Simulation summary

AgF2 in Cmce by r2SCAN → bulk over shear modulus 2.66, longitudinal sound speed 3.72 km/s, transverse sound speed 1.86 km/s, mean sound speed 2.09 km/s, Debye temperature 259 K, minimum lattice thermal conductivity 0.72 W/(m K)
Li₃Ni₅OF₁₁ in No. 1 by r2SCAN+U → electron density of states mass 11 m_e, effective density of conduction states at 300 K 9.2e+20 per cm³, distance to the next conduction band of its spin 0.02 eV, distance to the conduction bottom of the other spin 0.19 eV, hole mass 7.1 m_e, hole density of states mass 5.2 m_e
In₃GaBi₄ in No. 215 by r2SCAN+rVV10 → permittivity at 633 nm (ε1) 1.2, permittivity at 633 nm (ε2) 28
Ca3Pd4Ge2 in C2/m by r2SCAN → field gradient Vzz (Ge) 7.77 ×10²¹ V/m², field gradient's asymmetry (Ge) 0.17, quadrupole coupling size (Ge) 36.8 MHz, highest NQR line (Ge) 6.12 MHz
C24H35I2NO5 in P1 by r2SCAN+rVV10 → energy of formation -0.2 eV/atom
Cs2RbLaCl6 in C2/m by r2SCAN+rVV10 → volume 37 Å³/atom
CaLaCoO₄ in No. 107 by r2SCAN+U → calculated least direct gap 1.90 eV
Na₂Ni₂PtO₆ in No. 12 by r2SCAN+U shifted to the HSE06 gap → calculated onset above band gap 0.08 eV, onset of direct absorption at 10 per μm 2.28 eV, direct absorption at 589 nm 0.00 per μm, efficiency of an ideal solar cell 0.5 μm thick by direct absorption 18.4 %
Tl₂PaI₂Cl₄ in No. 12 by r2SCAN+rVV10 shifted to the HSE06 gap → onset of direct absorption at 1 per μm 4.17 eV, calculated onset above band gap 1.09 eV, onset of direct absorption at 10 per μm 5.32 eV, direct absorption at 589 nm 0.00 per μm, efficiency of an ideal solar cell 0.5 μm thick by direct absorption 0.6 %
C₁₂H₁₆BrFN₂Pd in No. 2 by r2SCAN with spin–orbit coupling → valence spin splitting 0.00 meV, valence spin splitting coefficient α 0.00 eV Å, conduction spin splitting 0.00 meV, conduction spin splitting coefficient α 0.00 eV Å
Nb6FeAs2 in P-62m by r2SCAN → volume 17 Å³/atom
La₃CuAl₃Sn₂ in No. 189, 119Sn Mössbauer parameters by r2SCAN → isomer shift against CaSnO3 or SnO2 (Sn) 1.97 mm/s, quadrupole splitting (Sn) 1.66 mm/s, field gradient Vzz (Sn) -20.0 ×10²¹ V/m², field gradient's asymmetry (Sn) 0.00
Mg₂Pt₃Sb in No. 166 by r2SCAN → volume 18 Å³/atom
Mg₆MnGa₂ in No. 8 by r2SCAN → elastic constant (C11) 78.5 GPa, elastic constant (C12) 30.2 GPa, elastic constant (C13) 34.7 GPa, elastic constant (C22) 92.7 GPa, elastic constant (C23) 28.3 GPa, elastic constant (C33) 73.0 GPa
Zr₆VBi₂ in No. 189 by r2SCAN → mean Bader charge (Zr) 0.83 e, mean Bader charge (V) -1.62 e, mean Bader charge (Bi) -1.69 e
nickel disilicide (NiSi₂) in No. 225 by r2SCAN → absorption of a small sphere in water (400 to 700 nm) 7.5 μm²/μm³, absorption of a small sphere in water (700 to 1350 nm) 9.4 μm²/μm³
Sr₂PtAgIn₄ in No. 38 by r2SCAN → elastic constant (C11) 78.6 GPa, elastic constant (C12) 51.7 GPa, elastic constant (C13) 24.2 GPa, elastic constant (C22) 102 GPa, elastic constant (C23) 40.7 GPa, elastic constant (C33) 65.6 GPa
RbAgYCl₆ in No. 5 by r2SCAN+rVV10 → hole mass (along b) 3.0 m_e, hole mass (along a) 20 m_e
CsLu2F7 in Cmmm by r2SCAN → electrons per atom (filled shells, Cs 5p) 5.9, band centre from the valence band top (filled shells, Cs 5p) -4.48 eV, electrons per atom (filled shells, Lu 5d) 1.0, band centre from the valence band top (filled shells, Lu 5d) -2.76 eV, electrons per atom (filled shells, Lu 4f) 14, band centre from the valence band top (filled shells, Lu 4f) -0.39 eV
TiV(PO₄)₂ in No. 1 by HSE06 → calculated least direct gap 1.67 eV
AgIrCl6 in C2 by r2SCAN+rVV10 shifted to the HSE06 gap → calculated onset above band gap 0.02 eV, onset of direct absorption at 10 per μm 0.95 eV, direct absorption at 589 nm 21 per μm, efficiency of an ideal solar cell 0.5 μm thick by direct absorption 29.8 %
Gd₂Ir₂Be in No. 71 by r2SCAN → volume 19 Å³/atom
CsCeSeS in P-6m2 by r2SCAN+rVV10 shifted to the HSE06 gap → onset of direct absorption at 1 per μm 3.02 eV, calculated onset above band gap 0.05 eV, onset of direct absorption at 10 per μm 5.17 eV, direct absorption at 589 nm 0.00 per μm, efficiency of an ideal solar cell 0.5 μm thick by direct absorption 3.7 %
HI in C2/c by HSE06 → calculated band gap 4.2 eV
Na₅SrCl₇ in No. 63 by r2SCAN → electron density of states mass 0.50 m_e, effective density of conduction states at 300 K 8.9e+18 per cm³, distance to the next conduction band 0.00 eV, hole mass 3.6 m_e, hole density of states mass 3.1 m_e, effective density of valence states at 300 K 1.4e+20 per cm³
Fe₆Rh₃N in No. 166 by r2SCAN → plasma frequency 2.13 eV, rms Fermi velocity 1.95 ×10⁵ m/s, resistivity times mean free path 27.5 ×10⁻¹⁶ Ω m², lowest plasma frequency 1.83 eV, highest plasma frequency 2.27 eV, resistivity times mean free path along best axis 25.8 ×10⁻¹⁶ Ω m²
Zr₂Pt₂InSb in No. 122 by r2SCAN with spin–orbit coupling → valence spin splitting 0.00 meV, conduction spin splitting 31 meV, conduction spin splitting coefficient α 0.34 eV Å
Ba₂PdAu₃Al₄ in No. 115 by r2SCAN → mean Bader basin volume (Ba) 25.1 Å³, mean Bader basin volume (Pd) 26.5 Å³, mean Bader basin volume (Au) 33.9 Å³, mean Bader basin volume (Al) 11.3 Å³
KInZrCl₆ in No. 163 by r2SCAN+rVV10 shifted to the HSE06 gap → refractive index at long wavelengths 1.87, electronic permittivity 3.51, refractive index at 589 nm 1.95, birefringence at long wavelengths 0.026, birefringence at 589 nm 0.026, Abbe number 13
Sr₂Y₃Sn₄ in No. 14 by r2SCAN → electrons per atom (filled shells, Y 4d) 2.0, band centre from the Fermi level (filled shells, Y 4d) -2.06 eV, electrons per atom (filled shells, Sn 5s) 1.5, band centre from the Fermi level (filled shells, Sn 5s) -7.44 eV, electrons per atom (filled shells, Sn 5p) 3.4, band centre from the Fermi level (filled shells, Sn 5p) -2.04 eV
Cs3Y3PuSe8 in R-3m by r2SCAN+rVV10 → energy of formation -1.9 eV/atom
SrZn₂Ga₆ in No. 123 by r2SCAN → reflectance (450 nm) 77 %, reflectance (550 nm) 76 %, reflectance (633 nm) 75 %, reflectance (650 nm) 74 %